Calculated properties

extra hydrogen atom in an interstitial position near the SiO2/SiC(11-20) boundary (4H polytype), site in a-SiO2 at 4.3 Å from interface no. 1, bound to 1 O in the +1 state and to 1 Si in the -1 state | r²SCAN (remark: one site in one model; not converged with the cell's size; the same calculation in HSE06 missed its lab check) | +1/-1 trap level above the valence band edge of 4H-SiC: 1.88 eV
interstitial C near the interface of Al2O3 on 4H-SiC(0001), 3.1 Å into the amorphous Al2O3 from interface 1, the Si face, (0001), of 4H-SiC against Al2O3, bonded to 1 Al + 2 O at charge +2, bonded to 4 Al at charge -4 | HSE (remark: one site in one model; its depth differs with its charge; this method missed its lab check) | +2/0 trap level above the valence band edge of 4H-SiC: 1.05 eV | depth of the +2/0 charge transition level below the conduction band edge of 4H-SiC: 2.09 eV | E(+2/0) − EV, with EV of amorphous Al2O3: 2.94 eV | trap level (+2/0) below EC of a-Al2O3: 2.49 eV